Computed values

compound, method, remark, adsorption energy relative to the free atom (negative = bound) [eV]
lone Ir adatom on 3% biaxially compressed Cu(110), RPBE, "the same calculation in r2SCAN+rVV10 missed its lab check on metal adatoms; the adatom is metastable, as it's lower once it enters or rearranges the surface; the adatom is partly embedded, or the surface buckles under it", -5.007
single Mo adatom on Co(0001) with Pd in a quarter of its top layer, r2SCAN+rVV10, this method missed its lab check on metal adatoms; functionals disagree on its spin; the added element's arrangement is assumed, -3.617
single Ru adatom on unpassivated Ti-terminated TiN(111), RPBE, the same calculation in r2SCAN+rVV10 missed its lab check on metal adatoms; the program warned about an electronic state; the slab's magnetism may be an artefact, -5.989
a single Ru adatom on Ta(110) with Cu in a quarter of its top layer, PBEsol, the same calculation in r2SCAN+rVV10 missed its lab check on metal adatoms; the added element's arrangement is assumed, -7.396
a single Ru adatom on W(110), r2SCAN+rVV10, this method missed its lab check on metal adatoms, -6.701
lone Ti ad-atom on Mo(100), RPBE, the same calculation in r2SCAN+rVV10 missed its lab check on metal adatoms, -5.305
isolated Cu_ad on Cl:Si(100)-(2×1) (one Si–Cl bond per dimer atom), HSE06+D3(BJ)//r2SCAN+rVV10, "the same calculation in r2SCAN+rVV10 missed its lab check on metal adatoms; the adatom is metastable, as it's lower once it enters or rearranges the surface; may depend on the cell and k-mesh", -1.792
lone Co ad-atom on Ir(100), r2SCAN+rVV10, this method missed its lab check on metal adatoms, -5.058
single Rh adatom on Rh(111) at +3% biaxial strain, PBEsol, the same calculation in r2SCAN+rVV10 missed its lab check on metal adatoms; functionals disagree on its spin, -5.232
single Pd atom adsorbed on a two-monolayer pseudomorphic Pd film on Ru(0001), r2SCAN+rVV10, this method missed its lab check on metal adatoms; the added element's arrangement is assumed, -3.205
"a single Al adatom on bare tetragonal W2N(001), of the β-Mo2N type", r2SCAN+rVV10, "this method missed its lab check on metal adatoms; the slab's magnetism may be an artefact; the surface is metastable, as it has a lower form", -4.506